{"formula": "bare TiN(100)", "case": "reaction 2 CH3SO3* → C2H6SO3* + SO3* at a full inhibitor layer of methanesulfonic acid (bound by MeSO3H → CH3SO3* + ½ H2; 5.6 per nm²), 1.78 nm² cell", "xc": "optB88-vdW//r2SCAN+rVV10", "remark": "r2SCAN+rVV10 missed its lab check on layers' densities and losses; other bonds change too; the products may lie far above their lowest places", "reaction energy with products adsorbed [eV]": 1.95}
{"formula": "4H-SiC(0001) with each outermost Si atom capped by a single OH", "case": "reaction O-H* + Ru(dmbd)(CO)3 → O-Ru(CO)3(dmbd·H)* (Ru(dmbd)(CO)3 = tricarbonyl(2,3-dimethylbutadiene)ruthenium), 0.98 nm² cell, gas at 10 Pa", "xc": "transition-state theory on r2SCAN+rVV10", "remark": "this method missed its lab check on sticking probabilities; on the hexagonally stacked one of this polytype's two terraces; with estimated vibrations", "log10 of the pre-exponential factor for the reaction from the adsorbed state in s⁻¹ at 250 °C": 11.1, "log10 of the rate constant from the adsorbed state in s⁻¹ at 250 °C": -8.8}
{"formula": "OCH3-functionalized α-cristobalite SiO2(101) (4.9 groups nm⁻²)", "case": "reaction Ru(tmm)(CO)3 → Ru(tmm)(CO)2* + CO (Ru(tmm)(CO)3 = tricarbonyl(trimethylenemethane)ruthenium), 1.63 nm² cell, gas at 10 Pa", "xc": "transition-state theory on optB88-vdW//r2SCAN+rVV10", "remark": "r2SCAN+rVV10 missed its lab check on sticking probabilities", "activation energy of the reaction from the adsorbed state, from the local Arrhenius slope at 250 °C [eV]": 1.73, "log10 of the rate constant from the adsorbed state in s⁻¹ at 250 °C": -3.8, "lg(k_rev/s⁻¹), T = 250 °C": 9.2, "log10 of the reactive sticking probability at 250 °C": -15.4}
{"formula": "amorphous HfO2 with 6.7 OH per nm²", "case": "reaction Hf(NEtMe)4 → HfC12H32N4(H)* (in which the surface's O-H bond parts, with what it took from the surface in brackets; Hf(NEtMe)4 = tetrakis(ethylmethylamido)hafnium) at a full inhibitor layer of butanethiol (bound by BuSH + OH* → C4H9S* + H2O; 3.3 per nm²), 1.19 nm² cell, gas at 10 Pa", "xc": "transition-state theory on HSE06-D3(BJ)//r2SCAN+rVV10", "remark": "not checked against measurements; from a constrained structure, not a true saddle; one patch of a glass that a learned potential made; the product can fall back, so it assumes a further step that takes 1 s; the top may be a constrained point on the way into the layer; with estimated vibrations", "common logarithm of the net per-site reaction rate in s⁻¹ at 250 °C, competition from other reactions ignored": -6.1, "common logarithm of the net per-site reaction rate in s⁻¹ at 350 °C, competition from other reactions ignored": -8.1}
{"formula": "clean Cu(111) surface", "case": "reaction Co(CO)3(NO) → Co(CO)2(NO)* + CO* at a full inhibitor layer of butanethiol (bound by BuSH → C4H9S* + ½ H2; 6.1 per nm²), less one molecule per cell,, 1.48 nm² cell, gas at 10 Pa", "xc": "transition-state theory on r2SCAN+rVV10", "remark": "not checked against measurements; from a constrained structure, not a true saddle; the inhibitors move aside, over an unknown barrier; the top may be a constrained point on the way into the layer; with estimated vibrations", "log10 of the pre-exponential factor for the reaction from the adsorbed state in s⁻¹ at 250 °C": 12.1, "log10 of the rate constant from the adsorbed state in s⁻¹ at 250 °C": -1.6}
{"formula": "clean Pt(111) surface", "case": "reaction Ru(acac)2(CO)2 → Ru(acac)(CO)2* + acac* (Ru(acac)2(CO)2 = bis(acetylacetonato)dicarbonylruthenium), 1.67 nm² cell, gas at 10 Pa", "xc": "transition-state theory on optB88-vdW//r2SCAN+rVV10", "remark": "r2SCAN+rVV10 missed its lab check on sticking probabilities; a higher saddle may lie on the way; its electronic state is in doubt; the adsorbed molecule has a nearly broken bond; the product can fall back, so it assumes a further step that takes 1 s; the saddle may be that of another motion; with estimated vibrations", "common logarithm of the net per-site reaction rate in s⁻¹ at 150 °C, competition from other reactions ignored": 0.4, "common logarithm of the net per-site reaction rate in s⁻¹ at 250 °C, competition from other reactions ignored": 0.1, "common logarithm of the net per-site reaction rate in s⁻¹ at 350 °C, competition from other reactions ignored": 0.0, "common logarithm of the net per-site reaction rate in s⁻¹ at 450 °C, competition from other reactions ignored": -1.1}
{"formula": "bare Ru(0001)", "case": "reaction C2H5S* → C2H4 + SH* at a full inhibitor layer of diethyl disulfide (bound by Et2S2 → 2 C2H5S*; 2.5 per nm²), 1.57 nm² cell", "xc": "RPBE//r2SCAN+rVV10", "remark": "r2SCAN+rVV10 missed its lab check on layers' densities and losses; a higher saddle may lie on the way; the saddle may be that of another motion", "activation energy [eV]": 1.44}
{"formula": "amorphous WO3 with 4.1 OH per nm² (a model of tungsten's native oxide), carrying the product of MoF6 → MoF5* + F*", "case": "H2 adsorbed, 1.46 nm² cell", "xc": "optB88-vdW//r2SCAN+rVV10", "remark": "not checked against measurements; one patch of a glass that a learned potential made; the precursor's own reaction is doubtful", "non-dissociative adsorption energy (negative if bound) [eV]": -0.14}
{"formula": "dimerized Ge(100)-(2×1) surface saturated with one H atom per dimer atom", "case": "reaction Ru(tmm)(CO)3 → Ru(tmm)(CO)2* + CO (Ru(tmm)(CO)3 = tricarbonyl(trimethylenemethane)ruthenium), 1.28 nm² cell, gas at 10 Pa", "xc": "transition-state theory on optB88-vdW//r2SCAN+rVV10", "remark": "r2SCAN+rVV10 missed its lab check on sticking probabilities; with estimated vibrations", "log10 of the rate constant from the adsorbed state in s⁻¹ at 250 °C": -0.4}
{"formula": "amorphous MoO3 with 4.1 OH per nm² (a model of molybdenum's native oxide), carrying the product of Ru(dmbd)(CO)3 → Ru(dmbd)(CO)2* + CO", "case": "reaction Ru(dmbd)(CO)2* + H2 → Ru(dmbd)(CO)2(H2) (which leaves the surface), 1.46 nm² cell, gas at 10 Pa", "xc": "transition-state theory on HSE06-D3(BJ)//r2SCAN+rVV10", "remark": "not checked against measurements; a lower path may exist; a spin crossing wasn't calculated; a structure isn't fully relaxed; its electronic state is in doubt; no saddle was found; one patch of a glass that a learned potential made; the precursor's own reaction is doubtful", "common logarithm of the net per-site reaction rate in s⁻¹ at 150 °C, competition from other reactions ignored": -5.5, "common logarithm of the net per-site reaction rate in s⁻¹ at 250 °C, competition from other reactions ignored": -3.0, "common logarithm of the net per-site reaction rate in s⁻¹ at 350 °C, competition from other reactions ignored": -1.3, "common logarithm of the net per-site reaction rate in s⁻¹ at 450 °C, competition from other reactions ignored": -0.2}
{"formula": "bare W(110)", "case": "reaction WF6 → WF5* + F* at a full inhibitor layer of acetylacetone (enol) (bound by Hacac → C5H7O2* + ½ H2; 2.7 per nm²), 1.48 nm² cell", "xc": "rev-vdW-DF2//r2SCAN+rVV10", "remark": "not checked against measurements; the inhibitors move aside, over an unknown barrier; the top may be a constrained point on the way into the layer", "ΔE_TS (vs. separated reactants) [eV]": 1.03, "TS energy on the inhibited surface relative to that on the uninhibited surface, each at its best site [eV]": 2.61}
{"formula": "native cobalt oxide, modelled as wurtzite CoO(0001) with 5.7 bridging OH/nm²", "case": "MoO2Cl2 adsorbed on a full inhibitor layer of aniline (bound by aniline + OH* → C6H6N* + H2O; 3.6 per nm²), 1.40 nm² cell, gas at 10 Pa", "xc": "transition-state theory on optB88-vdW//r2SCAN+rVV10", "remark": "not checked against measurements; this method nearly closes the oxide's gap; with estimated vibrations", "log10 of the equilibrium fractional coverage by the intact molecule at 400 °C, ignoring reactions": 0.0}
{"formula": "θ-TaN(0001), with a full layer of NH in the places of the next N versus amorphous Si3N4 with 4.3 NH2 and 4.3 NH per nm²", "case": "initial uptake of MoF6 with no inhibitor, precursor at 10 Pa", "xc": "transition-state theory on r2SCAN+rVV10 (no better than guessing on published processes)", "remark": "this method missed its lab check on sticking probabilities; first steps on ideal surfaces, not a film's selectivity; one patch of a glass that a learned potential made; the limits are for a further step that takes 1 s or no time; the slab has a lower form; this approach missed its lab check on selectivity; uptake on NH-covered TaN may be too high", "lower limit of log10 of the uptake rate on NH-covered TaN over that on Si3N4 (400 °C)": -1.9, "upper limit of log10 of the uptake rate on NH-covered TaN over that on Si3N4 (400 °C)": 1.0}
{"formula": "amorphous Al2O3 with 7.2×10¹⁴ OH/cm²", "case": "reaction SiMe2(NMe2)2 → SiMe2(NMe2)* + NMe2* (with one of the surface's OH pulled off it and onto the Si in the product's settled form, so that the unit has no bond to the surface; SiMe2(NMe2)2 = bis(dimethylamino)dimethylsilane), 1.11 nm² cell", "xc": "r2SCAN+rVV10", "remark": "not checked against measurements; a product has no bond to the surface, and might desorb; one patch of a glass that a learned potential made; other bonds change too; the slab has a lower form", "reaction energy from the separated reactants to the adsorbed products, with the surface annealed [eV]": -1.44}
{"formula": "dimerized Si(100)-(2×1) surface saturated with one Cl atom per dimer atom", "case": "(cyclopentadienyl)tris(dimethylamido)hafnium adsorbed, 1.18 nm² cell, gas at 10 Pa", "xc": "transition-state theory on HSE06-D3(BJ)//r2SCAN+rVV10", "remark": "not checked against measurements; an electron probably moves on adsorption", "log10 of the equilibrium fractional coverage by the intact molecule at 250 °C, ignoring reactions": -9.4}
{"formula": "NiAl(110) (clean surface)", "case": "reaction [C6H6N]* + Ru(EtCp)2 → EtCp* + [C6H6N]Ru(EtCp) (Ru(EtCp)2 = bis(ethylcyclopentadienyl)ruthenium) at a full inhibitor layer of aniline (bound by aniline → C6H6N* + ½ H2; 4.3 per nm²), less one molecule per cell,, 0.92 nm² cell", "xc": "r2SCAN+rVV10", "remark": "not checked against measurements; a higher saddle may lie on the way; a lower path may exist; from a constrained structure, not a true saddle", "ΔE_TS (vs. separated reactants) [eV]": 3.32}
{"formula": "Cu native-oxide surrogate, Cu2O(100) with 5.6 bridging OH per square nanometer", "case": "reaction Ru(EtCp)2 → C14H17Ru* + H* (by C-H scission, and then H2O leaves to the gas; Ru(EtCp)2 = bis(ethylcyclopentadienyl)ruthenium) at a full inhibitor layer of 3-hexyne (bound by hexyne + H* → C6H11*; 2.8 per nm²), less one molecule per cell,, 1.43 nm² cell", "xc": "r2SCAN+rVV10", "remark": "not checked against measurements", "ΔE_TS (vs. separated reactants) [eV]": 0.55, "activation barrier from the adsorbed state [eV]": 1.65, "TS energy on the inhibited surface relative to that on the uninhibited surface, each at its best site [eV]": 0.04, "adsorbed-product state energy with respect to the isolated reactants [eV]": 0.32, "reaction energy from the separated reactants to the separated products [eV]": 0.30}
{"formula": "Mo(110), with half a layer of O in threefold hollows (2×1)", "case": "reaction Hf(NMe2)4 → C8H23HfN4* + H* (by C-H scission, on the surface's metal atoms; Hf(NMe2)4 = tetrakis(dimethylamido)hafnium) at a full inhibitor layer of aniline (bound by aniline → C6H6N* + ½ H2; 3.9 per nm²), 1.82 nm² cell", "xc": "rev-vdW-DF2//r2SCAN+rVV10", "remark": "not checked against measurements; a product has no bond to the surface, and might desorb; the inhibitors move aside, over an unknown barrier", "adsorbed-product state energy with respect to the isolated reactants [eV]": 0.44}
{"formula": "a-Si3N4 with 4.3 NH2/nm² and 4.3 NH/nm²", "case": "tetrakis(dimethylamido)hafnium adsorbed on a full inhibitor layer of pinacolborane (bound by HBpin + H* → BC6H12O2* + H2; 1.7 per nm²), less one molecule per cell,, 1.16 nm² cell", "xc": "transition-state theory on ωB97M-V//r2SCAN+rVV10", "remark": "not checked against measurements; crowded by its periodic images; one patch of a glass that a learned potential made; the slab has a lower form; with estimated vibrations", "Arrhenius activation energy of molecular desorption at 250 °C [eV]": 1.49, "log10 of the rate constant for non-dissociative desorption in s⁻¹ at 150 °C": 7.0, "log10 of the rate constant for non-dissociative desorption in s⁻¹ at 250 °C": 10.4, "log10 of the rate constant for non-dissociative desorption in s⁻¹ at 350 °C": 12.7}
{"formula": "hydroxylated h-La2O3(0001) with 10.0 OH nm⁻²", "case": "reaction Ru(tmm)(CO)3 → Ru(tmm)(CO)2* + CO (Ru(tmm)(CO)3 = tricarbonyl(trimethylenemethane)ruthenium), 1.20 nm² cell, gas at 10 Pa", "xc": "transition-state theory on optB88-vdW//r2SCAN+rVV10", "remark": "r2SCAN+rVV10 missed its lab check on sticking probabilities; a lower path may exist; includes a rearrangement of the surface; other bonds change too; the slab has a lower form; the surface has many forms, and lower ones may exist; with estimated vibrations", "log10 of the rate constant from the adsorbed state in s⁻¹ at 250 °C": -1.8}
{"formula": "Si-OH/Ge-H-terminated Si0.5Ge0.5(100), every dimer having OH on its Si and H on its Ge, on alternate sides of the row", "case": "reaction Ge-H* + MoOCl4 → Ge-MoOCl3* + HCl, 1.22 nm² cell, gas at 10 Pa", "xc": "transition-state theory on rev-vdW-DF2//r2SCAN+rVV10", "remark": "this method missed its lab check on sticking probabilities; an electron probably moves on adsorption; one random arrangement of the alloy; with estimated vibrations", "common logarithm of the net per-site reaction rate in s⁻¹ at 150 °C, competition from other reactions ignored": 2.2, "common logarithm of the net per-site reaction rate in s⁻¹ at 250 °C, competition from other reactions ignored": 3.9, "common logarithm of the net per-site reaction rate in s⁻¹ at 350 °C, competition from other reactions ignored": 4.0, "common logarithm of the net per-site reaction rate in s⁻¹ at 450 °C, competition from other reactions ignored": 3.9}
{"formula": "bare Co(0001)", "case": "reaction MoO2Cl2 → MoO2Cl2* (between the inhibitors) at a full inhibitor layer of butanal (bound by butanal → C4H7O* + ½ H2; 6.1 per nm²), less one molecule per cell,, 1.47 nm² cell", "xc": "optB88-vdW//r2SCAN+rVV10", "remark": "not checked against measurements; the inhibitors move aside, over an unknown barrier; the reference layer relaxed to a lower form; the top may be a constrained point on the way into the layer", "ΔE_TS (vs. separated reactants) [eV]": 0.14, "activation barrier from the adsorbed state [eV]": 0.66}
{"formula": "bare Ta(110)", "case": "reaction HfCl4 → HfCl3* + Cl* at a full inhibitor layer of aniline (bound by aniline → C6H6N* + ½ H2; 2.4 per nm²), 1.23 nm² cell, gas at 10 Pa", "xc": "transition-state theory on rev-vdW-DF2//r2SCAN+rVV10", "remark": "not checked against measurements; an unconfirmed saddle; with estimated vibrations", "activation energy of the reaction from the adsorbed state, from the local Arrhenius slope at 250 °C [eV]": 0.68, "log10 of the rate constant from the adsorbed state in s⁻¹ at 250 °C": 6.6, "lg(k_rev/s⁻¹), T = 250 °C": 7.6, "log10 of the forward turnover frequency in s⁻¹ at 250 °C, neglecting the reverse reaction": -0.4}